DFT results

At the r²SCAN level, HgAg2SiSe2Te2 (space group Pm) (uniaxial strain ∥ [001]: -3.6%) shows a cell parameter a of 7.393 Å, a b-axis lattice constant of 8.800 Å, a lattice parameter c of 7.272 Å, a mass density of 6.309 g/cm³, a ⟨dNN⟩ of 2.491 Å and a shortest Si nearest-neighbour distance of 2.280 Å.
At the r²SCAN level, Al3CuNi (space group Imm2) shows a cell parameter a of 2.893 Å, a b-axis lattice constant of 3.174 Å, a lattice parameter c of 14.17 Å, a mass density of 5.187 g/cm³ and a ⟨dNN⟩ of 2.514 Å.